[transition-state theory on rev-vdW-DF2//r2SCAN+rVV10] hydroxylated monoclinic ZrO2(-111), with 4.5 bridging OH per nm², reaction Ru(tmm)(CO)3 → Ru(tmm)(CO)2* + CO (Ru(tmm)(CO)3 = tricarbonyl(trimethylenemethane)ruthenium) at a full inhibitor layer of aniline (bound by aniline + OH* → C6H6N* + H2O; 2.3 per nm²), 1.33 nm² cell, gas at 10 Pa (remark: not checked against measurements; with estimated vibrations): log10 of the rate constant of the reaction from the adsorbed state in s⁻¹ (250 °C) = -8.3